Simulation summary

| Crystal | Symmetry | System | Functional | Calculated Eg [eV] |
|---|---|---|---|---|
| Ca2MgNSn | P4/mmm | - | DFT (PBEsol) | 0.00 |
| ordered Hg0.4Zn0.6S | R3m | uniaxial strain ∥ [11-20]: +1% | PBE0 | 2.22 |